Calculated properties

At the r2SCAN level, orthorhombic GdFeB₄ in Pbam shows a mean Bader effective charge QB of Gd of 1.64 e, a mean Bader effective charge QB of Fe of 0.49 e and a mean Bader effective charge QB of B of -0.53 e. At the r2SCAN level, hexagonal SrGaSi in P6₃/mmc shows a mean Bader effective charge QB of Sr of 1.34 e, a mean Bader effective charge QB of Ga of -0.47 e and a mean Bader effective charge QB of Si of -0.87 e. At the r2SCAN+rVV10 level, orthorhombic ordered KI₀.₂₅Cl₀.₇₅ in Cmmm shows a mean Bader effective charge QB of K of 0.84 e, a mean Bader effective charge QB of I of -0.79 e and a mean Bader effective charge QB of Cl of -0.86 e. At the r2SCAN level, tetragonal YIr₂PdB in P4/mmm shows a mean Bader effective charge QB of Y of 1.82 e, a mean Bader effective charge QB of Ir of -0.76 e, a mean Bader effective charge QB of Pd of -0.34 e and a mean Bader effective charge QB of B of 0.03 e. According to r2SCAN+rVV10, CsLaTiS4 in P21/m has a mean Bader effective charge QB of Cs of 0.83 e, a mean Bader effective charge QB of La of 1.95 e, a mean Bader effective charge QB of Ti of 1.77 e and a mean Bader effective charge QB of S of -1.14 e. According to r2SCAN, orthorhombic Ba₂InGe in Amm2 has a mean Bader effective charge QB of Ba of 1.16 e, a mean Bader effective charge QB of In of -0.87 e and a mean Bader effective charge QB of Ge of -1.46 e. According to r2SCAN, orthorhombic La₂CuSi in Amm2 has a mean Bader effective charge QB of La of 1.20 e, a mean Bader effective charge QB of Cu of -0.98 e and a mean Bader effective charge QB of Si of -1.42 e. According to r2SCAN, cubic ScTiCo₄ in F-43m has a mean Bader effective charge QB of Sc of 1.48 e, a mean Bader effective charge QB of Ti of 1.28 e and a mean Bader effective charge QB of Co of -0.69 e. At the r2SCAN level, Y2Ni6Ge3 in P-62m shows a mean Bader effective charge QB of Y of 1.72 e, a mean Bader effective charge QB of Ni of -0.30 e and a mean Bader effective charge QB of Ge of -0.54 e. At the r2SCAN level, tetragonal ScNiBC in P4/nmm shows a mean Bader effective charge QB of Sc of 1.79 e, a mean Bader effective charge QB of Ni of -0.13 e, a mean Bader effective charge QB of B of 0.57 e and a mean Bader effective charge QB of C of -2.23 e. According to r2SCAN+rVV10, orthorhombic ordered RaSe₀.₂₅S₀.₇₅ in Cmmm has a mean Bader effective charge QB of Ra of 1.49 e, a mean Bader effective charge QB of Se of -1.46 e and a mean Bader effective charge QB of S of -1.50 e. According to r2SCAN, Zr4Ir7Si6 in Im-3m has a mean Bader effective charge QB of Zr of 1.84 e, a mean Bader effective charge QB of Ir of -1.45 e and a mean Bader effective charge QB of Si of 0.47 e. At the r2SCAN+rVV10 level, CsHI4 in P-1 shows a mean Bader effective charge QB of Cs of 0.84 e, a mean Bader effective charge QB of H of 0.01 e and a mean Bader effective charge QB of I of -0.21 e. At the r2SCAN+rVV10 level, C12H13ClO4 in P-1 shows a mean Bader effective charge QB of C of 0.34 e, a mean Bader effective charge QB of H of 0.07 e, a mean Bader effective charge QB of O of -1.17 e and a mean Bader effective charge QB of Cl of -0.28 e. According to r2SCAN+rVV10, LiBa2Pd4Bi3 in P-4m2 has a mean Bader effective charge QB of Li of 0.87 e, a mean Bader effective charge QB of Ba of 1.27 e, a mean Bader effective charge QB of Pd of -0.74 e and a mean Bader effective charge QB of Bi of -0.16 e. According to r2SCAN, Mg2PSe in Cm has a mean Bader effective charge QB of Mg of 1.63 e, a mean Bader effective charge QB of P of -1.62 e and a mean Bader effective charge QB of Se of -1.65 e. At the r2SCAN+rVV10 level, trigonal RbInGa₂Br₈ in P-3 shows a mean Bader effective charge QB of Rb of 0.89 e, a mean Bader effective charge QB of In of 0.77 e, a mean Bader effective charge QB of Ga of 1.39 e and a mean Bader effective charge QB of Br of -0.56 e. According to r2SCAN, orthorhombic Mg₆Pd₅Pt in Cmmm has a mean Bader effective charge QB of Mg of 1.59 e, a mean Bader effective charge QB of Pd of -1.49 e and a mean Bader effective charge QB of Pt of -2.10 e. According to r2SCAN, orthorhombic Nb₂AuN in Cmcm has a mean Bader effective charge QB of Nb of 1.36 e, a mean Bader effective charge QB of Au of -0.97 e and a mean Bader effective charge QB of N of -1.75 e. At the r2SCAN level, orthorhombic YRhIr₂B₂ in Cmmm shows a mean Bader effective charge QB of Y of 1.79 e, a mean Bader effective charge QB of Rh of -0.41 e, a mean Bader effective charge QB of Ir of -0.69 e and a mean Bader effective charge QB of B of 0.00 e. According to r2SCAN, tetragonal Ca₃Ni₂In₅ in P4/mbm has a mean Bader effective charge QB of Ca of 1.34 e, a mean Bader effective charge QB of Ni of -0.72 e and a mean Bader effective charge QB of In of -0.52 e. According to r2SCAN, tetragonal La₂Zn₃InGa₄ in P-4m2 has a mean Bader effective charge QB of La of 1.45 e, a mean Bader effective charge QB of Zn of -0.28 e, a mean Bader effective charge QB of In of -0.13 e and a mean Bader effective charge QB of Ga of -0.48 e. At the r2SCAN+rVV10 level, monoclinic La₄PtPSe₂ in P2/m shows a mean Bader effective charge QB of La of 1.62 e, a mean Bader effective charge QB of Pt of -1.81 e, a mean Bader effective charge QB of P of -1.83 e and a mean Bader effective charge QB of Se of -1.41 e. At the r2SCAN+rVV10 level, triclinic C₁₄H₁₆N₄O₃ in P-1 shows a mean Bader effective charge QB of C of 0.53 e, a mean Bader effective charge QB of H of 0.09 e, a mean Bader effective charge QB of O of -1.23 e and a mean Bader effective charge QB of N of -1.28 e.